Calculated properties

compound	symmetry	system	theory	remark	result
ordered AlAs0.2Sb0.8	I-4	-	r2SCAN meta-GGA	-	formation enthalpy -0.32 eV atom⁻¹
ordered Hg0.5Zn0.5S0.5Te0.5	I2_12_12_1	-	DD-r2SCANH	-	calculated E_g 1.26 eV
ZrHf2S2Se4	C2/m	-	HSE06 hybrid DFT	doubtful	electron band mass 0.51 m₀
Mg3In2Se6	R3	-	evGW0@r2SCAN	-	calculated E_g 2.60 eV
CaGeF4	Amm2	-	r2SCAN meta-GGA	without LO-TO splitting	top zone-centre optical mode 389 1/cm
ordered Ge0.3Si0.7	R3m	-0.75% biaxial strain parallel to (0001)	DFT (PBEsol)	-	lowest zone-center optical phonon frequency (negative if imaginary) 60.25 1/cm
AgHf2Ti	P4/mmm	-	r2SCAN meta-GGA	-	volume 19.5 Å³/atom
Co2HfGa	P4/mmm	-1.5% biaxial strain parallel to (001)	DFT (PBEsol)	-	lowest zone-center optical phonon frequency (negative if imaginary) 112.0 1/cm
Ag2ZnSnS2Se2	Fmm2	-	HSE06 hybrid DFT	-	electron band mass 0.14 m₀
Sc2GeC	R3m	-	r2SCAN-L	-	volume 16.6 Å³/atom
ScPS2Se2	C2	-	N12	doubtful	average high-frequency dielectric constant 7.120; long-wavelength index of refraction (isotropic average) 2.668
RuCoAl	Cmcm	biaxially strained by +1.6% in the (001) plane, cell otherwise fixed	r2SCAN+rVV10	-	N(E) within ~0.2 eV of E_F 0.620 states/eV per atom; spin polarization ratio near the Fermi energy -45.48 %; largest single-site spin moment (m_max) 2.137 Bohr magnetons; E_strain 8.694 meV/atom; ⟨σ_∥⟩ (tension positive) 6.596 GPa